First-principles data

Crystal & Space group & Method & Result & experiment \\
\hline
Ba$_{4}$Bi$_{2}$O$_{12}$TaY & P2/m, No. 10 & DFT (r2SCAN) & density 7.50 g/cm³; cohesive energy 5.67 eV/atom & - \\
Mg5Al15O3 & P4/mmm & DFT (r2SCAN) & density 2.77 g/cm³; cohesive energy 3.78 eV/atom; states at Fermi level 0.309 per eV per atom & - \\
AgCuHgZnBr6 & P2 & r2SCAN+rVV10 & density 5.33 g/cm³; energy above competing phases 40 meV/atom; cohesive energy 2.45 eV/atom & - \\
delta-strontium metasilicate & - & DFT (r2SCAN) & density 3.84 g/cm³; energy above competing phases 16 meV/atom; cohesive energy 6.25 eV/atom & SrSiO3 (monoclinic, C2/c): density = 3.65 g/cm³ \\
GeO$_{7}$V$_{2}$ & C2/c, No. 15 & r2SCAN+U & density 4.83 g/cm³; energy above competing phases 44 meV/atom & - \\
Li2CrO3 & Cmc21 & r2SCAN+U & density 2.98 g/cm³; energy above competing phases 78 meV/atom & - \\
CoMn2GeTe2 & P63/mmc & DFT (r2SCAN) & density 6.50 g/cm³; cohesive energy 3.59 eV/atom; states at Fermi level 0.602 per eV per atom & - \\
TiB2O5 & R3m & r2SCAN+U & density 3.17 g/cm³; energy above competing phases 159 meV/atom & - \\
ordered AcMg$_{0.5}$Cd$_{1.5}$Al$_{2}$ & C222, No. 21 & DFT (PBEsol) & density 6.48 g/cm³; energy above competing phases -7 meV/atom; states at Fermi level 0.30 per eV per atom & - \\
BaBr$_{4}$Zn & Pnna, No. 52 & DFT (r2SCAN) & density 4.31 g/cm³; energy above competing phases -4 meV/atom; cohesive energy 3.27 eV/atom & - \\
CuFe$_{2}$Pd$_{6}$ & Fmmm, No. 69 & DFT (r2SCAN) & density 10.63 g/cm³; energy above competing phases -2 meV/atom; cohesive energy 4.37 eV/atom; states at Fermi level 0.56 per eV per atom & - \\
Cd$_{3}$SSe$_{2}$ & Cc, No. 9 & r2SCAN+rVV10 & density 5.36 g/cm³; energy above competing phases 3 meV/atom; cohesive energy 2.82 eV/atom & - \\